First-principles data

When AgHgPTe4 (Pc) is calculated with SevenNet-l3i5+D3(BJ) (machine-learned potential), the enthalpy of formation is 0.0 eV per atom. We ran r2SCAN meta-GGA on Sc6TeO12 (R-3) and found that its enthalpy of formation is -3.3 eV per atom. When Ag2CdI4 (P-42m) is calculated with PET-OMat-S (machine-learned potential), the enthalpy of formation is -0.5 eV per atom. When GaAl7N4As4 (R3m) is calculated with optB88-vdW (remark: doubtful: it includes the strain energy of another functional's geometry), the enthalpy of formation is -0.6 eV per atom. When VMoNbC3 (Imm2) is calculated with DFT-LDA (remark: doubtful: it includes the strain energy of another functional's geometry), the enthalpy of formation is -0.3 eV per atom. We ran HSE06 hybrid DFT on Ru2Rh2Co (Immm) (remark: doubtful) and found that its enthalpy of formation is 0.0 eV per atom. We ran DFT-LDA on PtPdTe3S (P3m1) (remark: doubtful: it includes the strain energy of another functional's geometry) and found that its enthalpy of formation is -0.3 eV per atom. When Al5As3Sb2 (Imm2) is calculated with DFT (PBEsol), the enthalpy of formation is -0.3 eV per atom. We ran r2SCAN+rVV10 on GeSc4STe6 (P-3m1) and found that its enthalpy of formation is -1.2 eV per atom. We ran DFT (PBEsol) on Ca2ZnCdSi2 (C2/m) and found that its enthalpy of formation is -0.4 eV per atom. As measured, Mg3Cd (DO19, P63/mmc) has a formation enthalpy of -22.6 kJ/mol. We ran HSE06 hybrid DFT on Mg3Cd (Pm-3m) (remark: doubtful: it includes the strain energy of another functional's geometry) and found that its enthalpy of formation is -0.1 eV per atom. When NiAs-type SnCu (P63/mmc) is calculated with TM, the enthalpy of formation is -0.1 eV per atom.